formula  space group  functional  lead of parallel spins over the best other order [meV per magnetic atom]
Ba2OsO5  P4/mmm, No. 123  r2SCAN meta-GGA  -116
FeF4  P21/c  r2SCAN+U  -14.9
iron(III) oxide bromide  Pca21, No. 29  r2SCAN+U+rVV10  -197.3
Sr5Fe6O18  R3m  r2SCAN meta-GGA  -39
Mn(OH)Cl  Pmn21  r2SCAN+U+rVV10  -30
Mn3SiN4  I-42m, No. 121  r2SCAN meta-GGA  -248
Sr2Ag(PO4)2  C2/m, No. 12  r2SCAN meta-GGA  -44.8
chromous oxide  P42/m, No. 84  r2SCAN+U  -229.4
nickel monoxide  P63/mmc, No. 194  r2SCAN+U  -86
strontium manganate(VI)  I41/amd, No. 141  r2SCAN meta-GGA  17.3
Cs2NiFeO4  I-4, No. 82  r2SCAN+U  -423
Tl2Fe3O3(SO4)2  P321, No. 150  r2SCAN meta-GGA  -175
Cu2O(SO4)  Fddd  r2SCAN meta-GGA  -18
K6Mn7Sb3O18  P-1  r2SCAN+U  -26
LiTi2V2O6  C2/m, No. 12  r2SCAN meta-GGA  -224
LiMnRuCl6  P312, No. 149  r2SCAN+U+rVV10  -12
Ca3GeN  Pm-3m  r2SCAN meta-GGA  4
UPt2  I4/mmm  r2SCAN meta-GGA  -38
Al3VO6  P-1, No. 2  r2SCAN+U  -18
CoFeCrO4  Imma, No. 74  r2SCAN+U  -148
LiNi8  I4/mmm  r2SCAN meta-GGA  60
manganous fluoride  Fd-3m, No. 227  r2SCAN+U  -29.6
Fe2Se3  C2/m  r2SCAN meta-GGA  -355
SrNi3O6  P2/m, No. 10  r2SCAN meta-GGA  -7